Simulation summary

crystal; space group; case; method; result
AlB2As3; P-3m1; at 0.5 GPa; HSE; theoretical electronic band gap 0.00 eV
half-Heusler TiNiGe; F-43m; -; GGA-PBEsol; conduction-band effective mass 0.88 m_e